DFT-PBEsol gives Ir4Bi4SeS3 (space group R3) a bulk modulus B of 143 GPa.